amorphous In-Ga-Zn-O (In:Ga:Zn = 2:3:1), O atom (bonded to 2 Ga and 1 Zn; to 3 Ga without the defect; 2.80 Å from the defect) at an O vacancy (charge 0; the missing O was bonded to 1 In, 1 Ga and 1 Zn; nearest metals In at 1.8 Å, Ga at 2.0 Å, Zn at 2.2 Å, In at 3.3 Å and In at 3.5 Å) by r2SCAN (remark: not checked against measurements; a learned potential made the glass; includes a lasting rearrangement of the glass; with the core hole its sign may differ) → initial-state O 1s core-level binding energy shift relative to the O average in the defect-free film 0.28 eV, initial-state oxygen 1s core-electron binding energy minus that of the same atom without the defect -0.39 eV
non-crystalline HfO₂ carrying 6.7 fluorine atoms per nm² of surface, surface Hf atom (bonded to 5 O and F, and to Cl of the adsorbate; 3.4 Å below the adsorbate-free surface's top heavy atom) beside intact adsorbed SiCl4, coverage 0.84 per nm² by r²SCAN ΔSCF on r²SCAN+rVV10 geometries (remark: its lab check passed, but had no case like this; one small patch, and a learned potential made the glass; the surface is metastable, as it has a lower form; at best metastable, as a reacted form is lower; less sure for a transition metal in a compound) → binding energy offset of the hafnium 4f7/2 photoemission peak from the substrate's own peak 0.71 eV, initial-state contribution to the Hf 4f7/2 core-level shift relative to the substrate peak 0.65 eV, final-state (screening) contribution to the Hf 4f7/2 binding energy shift from the substrate line 0.06 eV
amorphous Ga-Zn-O with Ga:Zn = 1:1, O atom (bonded to 3 Ga and 1 Zn; to 3 Ga without the defect; 3.27 Å from the defect) at interstitial H (charge +1; as a hydroxyl; nearest metals Zn at 2.5 Å, Ga at 2.5 Å, Zn at 2.5 Å, Zn at 2.6 Å and Ga at 2.8 Å) by r2SCAN (remark: not checked against measurements; a learned potential made the glass; includes a lasting rearrangement of the glass; without the cell's charged background, about 0.2 eV higher per unit of positive charge; with the core hole its sign may differ) → initial-state O 1s core-level binding energy shift relative to the O average in the defect-free film 0.82 eV, initial-state oxygen 1s core-electron binding energy minus that of the same atom without the defect 0.53 eV
gaseous GaHI2, name: hydridodiiodogallium by G0W0@ωB97X-D3(BJ)//ωB97X-D3(BJ) → ionization energy of occupied level 1, counted from the highest, degenerate levels grouped 9.8 eV
monoclinic ZrO₂ (P2₁/c, No. 14), Mn_Zr center, charge +1, spin 2, about C1 symmetry, nucleus: O with 1 Mn at 1.89 Å and 3 Zr at 2.19 to 2.32 Å, 1.89 Å from the atom with the most spin by HSE06 → Np↑ − Np↓ in the atom's PAW sphere -0.033 electrons
bare (110)-oriented molybdenum surface, C atom (bonded to 3 H and O) of intact adsorbed Hf(MeCp)2Me(OMe), coverage 0.65 per nm² by r²SCAN ΔSCF on r²SCAN+rVV10 geometries (remark: its lab check passed, but had no case like this; partly dissociated, with a bond stretched by over 18%; at best metastable, as a reacted form is lower) → C 1s core-level binding energy (CLBE, Fermi-level reference, aligned to one measured peak) 286.50 eV
amorphous ZrF4, reaction Zr(C2H5)* + F* + Zn(C2H5)2(g) → Zr(C2H5)2* + ZnF(C2H5)(g) at a top Zr atom (originally bonded to 6 F), 1.39 nm² cell by ωB97M-V//r²SCAN+rVV10 (remark: not checked against measurements; one site of one small amorphous model) → ligand uptake energy (negative = exothermic) 1.29 eV
beta-Ga₂O₃, (Oᵢ–Hf_Ga) defect complex, charge 0, spin 1/2, on the Ga site with 6 O at a mean 2.00 Å, about C1 symmetry, nucleus: O with 3 Ga at 1.81 to 1.96 Å, 4.41 Å from the atom with the most spin by HSE06 (remark: this charge is never the stable one) → ¹⁷O isotropic hyperfine coupling constant -13.6 MHz, uniaxial hyperfine constant b of the oxygen-17 nucleus (A∥ = a + 2b) -4.33 MHz, CQ(¹⁷O) 6.50 MHz, EFG asymmetry parameter η 0.19, spin density integrated over the atom's Voronoi cell 0.024 electrons, s-orbital spin population in the atom's PAW sphere 0.002 electrons
low-density amorphous InGaZnO₄ (5.24 g/cm³), Ga atom (bonded to 5 O; 3.65 Å from the defect) at an O vacancy with one H 2.5 Å away (charge -1; as H on metal; the missing O was bonded to 2 In and 2 Zn; the metals nearest to the vacant site are In at 1.7 Å, Zn at 1.8 Å, In at 2.1 Å, Zn at 2.3 Å and Ga at 3.4 Å) by HSE06 on r²SCAN geometries (remark: such values missed their lab check; a learned potential made the glass; it may ionize in a larger cell; metals trap two of the electrons, and in HSE06 such forms are almost never as stable as charge +1) → nuclear quadrupole coupling constant C_Q of ⁷¹Ga 21.0 MHz
interface-adjacent O vacancy for o-HfO₂(100) on a-Al₂O₃, 4.2 Å into the amorphous Al2O3 from interface 1, at a site bonded to 3 Al by r2SCAN (remark: one site in one model; not converged with the cell's size; a lower structure may be missing; the same calculation in HSE06 missed its lab check) → effective Hubbard correlation energy U of the defect at charge +1 -0.25 eV
amorphous In-Ga-Zn-O (In:Ga:Zn = 1:2:1), hydroxyl's O at interstitial H (charge +1) by HSE06 on r²SCAN geometries (remark: such values missed their lab check; a learned potential made the glass; some sites include a lasting rearrangement of the glass) → ¹⁷O NMR quadrupolar coupling magnitude abs(C_Q), averaged over 32 sites 6.16 MHz, 32-site minimum of the magnitude of C_Q = eQV_zz/h for O-17 4.55 MHz, 32-site maximum of the magnitude of C_Q = eQV_zz/h for O-17 8.08 MHz, 1σ width of the distribution of oxygen-17 quadrupolar coupling (C_Q) magnitudes over 32 sites 0.96 MHz, site-averaged ¹⁷O quadrupolar coupling magnitude abs(C_Q) over 8 sites bonded to 2 Ga 6.89 MHz, average magnitude of C_Q = e²qQ/h for ¹⁷O over the 5 sites with a bonding environment of 1 Ga and 1 Zn 5.99 MHz
amorphous In-Ga-Zn oxide (In:Ga:Zn = 3:1:2), O atom (bonded to 1 In, 1 Ga and 1 Zn; 2.90 Å from the defect) at an O vacancy with one H 4.4 Å away (charge -1; as H on metal; the missing O was bonded to 3 In; the metals nearest to the vacant site are In at 1.5 Å, In at 2.2 Å, Ga at 2.5 Å, In at 2.7 Å and In at 3.5 Å) by r2SCAN (remark: not checked against measurements; a learned potential made the glass; it may ionize in a larger cell; metals trap two of the electrons, and in HSE06 such forms are almost never as stable as charge +1; includes a lasting rearrangement of the glass; without the cell's charged background, about 0.2 eV higher per unit of positive charge; with the core hole its sign may differ) → initial-state O 1s core-level binding energy shift relative to the O average in the defect-free film -0.35 eV, initial-state oxygen 1s core-electron binding energy minus that of the same atom without the defect -0.01 eV